DFT results

In<sub>3</sub>La in #139
functional: r²SCAN
(ρλ)_ab: 13.12 10⁻¹⁶ Ω m²
ρ<sub>0λ</sub> along c: 11.06 10⁻¹⁶ Ω m²

CuZnZr in #187, on the lattice of ZrAuCu
functional: r²SCAN
(ρλ)_ab: 20.50 10⁻¹⁶ Ω m²
ρ<sub>0λ</sub> along c: 5.738 10⁻¹⁶ Ω m²